Simulation summary

Compound & Case & Functional & Remark & Result \\
\hline
clean Mo(110) surface & C atom (in C2H5Zn; bonded to 3 H and C) of the adsorbed product of the step ZnEt2 → ZnEt* + Et*, adsorbate coverage of 0.89 per nm² & r2SCAN+rVV10 & the product may have lower forms & shortest bond length C-H 1.09 Å; longest bond length C-H 1.10 Å; bond length C-C 1.53 Å; height above the adsorbate-free surface's top heavy atom 4.1 Å \\
bare α-Al2O3(0001) & C atom (in C9H24HfN3; bonded to 2 H, N and C; C-N 1.46 Å, C-C 1.52 Å) of the adsorbed product of the step Hf(NEtMe)4 → Hf(NEtMe)3* + NEtMe*, coverage 0.73 per nm² & r2SCAN+rVV10 & the product may have lower forms & shortest bond length C-H 1.09 Å; longest bond length C-H 1.10 Å; height above the adsorbate-free surface's top heavy atom 2.8 Å \\
O(2×2)/Ru(0001) surface with hcp-site O at 1/4 ML coverage & C atom (in C2H6N; bonded to 3 H and N; C-N 1.46 Å) of the adsorbed product of the step Hf(NMe2)4 → Hf(NMe2)3* + NMe2*, adsorbate coverage of 0.99 per nm² & r2SCAN+rVV10 & the product may have lower forms & shortest bond length C-H 1.10 Å; longest bond length C-H 1.12 Å; height above the adsorbate-free surface's top heavy atom 1.4 Å \\